Calculated properties

We ran r2SCANh on Cu2SiSe3 (Cc, #9) and found that its calculated band-gap energy is 1.38 eV.
When ThMo4Ge2 (Pnnm, #58) is calculated with DFT-r2SCAN, the calculated density is 9.95 g/cc, the formation energy with respect to competing phases is 96 meV atom⁻¹, the cohesive energy of the solid is 5.43 eV per atom and the DOS at the Fermi level is 0.63 per eV per atom.
When LiIr2Si (Fm-3m, #225) is calculated with BEEF-vdW, the calculated density is 14.10 g/cc and the DOS at the Fermi level is 0.23 per eV per atom.
When SrNi4B (Pnma, #62) is calculated with DFT-r2SCAN, the compression modulus is 124 GPa.
When a Ti4Re3Pd(112) slab (P4/mmm, #123) is calculated with DFT-r2SCAN, the work function is 4.58 eV.
We ran DFT-r2SCAN on CsInH4 (Pnma, #62) and found that its net magnetic moment μ is 0.00 μ_B/atom.
When AgPtO3 (C2/m, #12) is calculated with DFT-r2SCAN, the formation enthalpy is -0.32 eV per atom.
When La3Bi5O12 (I-43m, #217) is calculated with DFT-r2SCAN, the mean atomic volume is 18.3 Å³ per atom.
When Ba3In2Ge2Br2 (P6_3/mmc, #194) is calculated with r2SCAN+rVV10, the rigidity modulus is 10 GPa and the Young modulus is 27 GPa.
When Ni6OsPt8Zn (I4/mmm, #139) is calculated with DFT-r2SCAN, the calculated density is 16.73 g/cc, the formation energy with respect to competing phases is 53 meV atom⁻¹, the cohesive energy of the solid is 5.32 eV per atom and the DOS at the Fermi level is 0.82 per eV per atom.
When Hf3Zr2Ti2N8 (C2/m) is calculated with DFT-r2SCAN, the mean atomic volume is 11.7 Å³ per atom.
When HgNb2Mo6P4Se8 (P-6m2, #187) (no spin) is calculated with r2SCAN+rVV10, the formation enthalpy is -0.75 eV per atom.
We ran DFT-r2SCAN on the (110) surface of FeSbO4 (P2/c) and found that its surface formation energy is 1.34 J m⁻².
We ran DFT-r2SCAN on a V6TcRh(314) slab (I4/mmm, #139) and found that its work function is 4.03 eV.
We ran DFT-r2SCAN on zirconium(IV) nitride (Pnma, #62) and found that its static permittivity εs in the screened Coulomb potential of a point charge is 56.3.
When Bi2Mn(TeO6)(SeO4)2 (P-31c) is calculated with DFT-HSE06, the calculated band-gap energy is 3.11 eV.